First-principles data

| compound | case | theory | remark | result |
|---|---|---|---|---|
| reaction H2* → 2 H* on Al/Ni-terminated NiAl(110) precovered with 7.5 Al(CH3) per nm² | 0.94 nm² cell | RPBE//rev-vdW-DF2 | the layer rearranges into a higher form than its reference, and a lower one may exist; a lower path, on which other bonds change too, may exist; DFT didn't follow the whole path | reaction barrier measured from the adsorbed reactant 1.59 eV; E_a of the reverse step, with the products adsorbed apart as the reference 1.53 eV; transition-state energy relative to the gas-phase reactant 1.60 eV; transition-state energy relative to that on the clean surface, both referenced to the gas phase 1.21 eV |
| reaction SiCl2N(CH3)2* → N(CH3)2* + SiCl2* on Si/Ti-terminated C54-TiSi2(131) (axes a < b < c) | - | optB88-vdW//rev-vdW-DF2 | the same calculation in rev-vdW-DF2 missed its lab check | reaction barrier measured from the adsorbed reactant 1.00 eV |
| dissociation of SiOC(CF₃)(CHC(CF₃)(O))* into hfac* and Si* on Ir(111) | hfac: hexafluoroacetylacetonate | optB88-vdW//rev-vdW-DF2 | the same calculation in rev-vdW-DF2 missed its lab check | reaction barrier measured from the adsorbed reactant 0.65 eV |
| the reaction MoO(OH)Br2* → MoO2Br2* + H* on Si-terminated hexagonal MoSi2(10-11) | - | rev-vdW-DF2 | this method missed its lab check | reaction barrier measured from the adsorbed reactant 0.65 eV |
| elementary step CH₄* → CH₃* + H* on CH-covered Rh(111) with 4.0 preadsorbed CH per nm² | 1.01 nm² cell | optB88-vdW//rev-vdW-DF2 | the same calculation in rev-vdW-DF2 missed its lab check on clean surfaces' barriers | reaction barrier measured from the adsorbed reactant 0.73 eV; E_a of the reverse step, with the products adsorbed apart as the reference 0.54 eV; transition-state energy relative to the gas-phase reactant 0.50 eV; transition-state energy relative to that on the clean surface, both referenced to the gas phase -0.02 eV |
| the reaction Ti(CH3C(CH2)CH3)F3* → TiF3* + CH3C(CH2)CH3* on Al-terminated γ-TiAl(110) | - | r²SCAN+rVV10//rev-vdW-DF2 | the same calculation in rev-vdW-DF2 missed its lab check; the slab's lower magnetic state isn't used | reaction barrier measured from the adsorbed reactant 1.00 eV |
| CH₃CH₂C* → CH₃CHC* + H* on Al/Sc-terminated Al₃Sc(111) | - | optB88-vdW//rev-vdW-DF2 | the same calculation in rev-vdW-DF2 missed its lab check | reaction barrier measured from the adsorbed reactant 0.52 eV |
| bond scission in Mo(NH)(OH)* to give Mo(NH)* and OH* on a β-Mo₂N(001) slab terminated by Mo and N atoms | - | optB88-vdW//rev-vdW-DF2 | the same calculation in rev-vdW-DF2 missed its lab check; the program warned about an electronic state | reaction barrier measured from the adsorbed reactant 1.48 eV |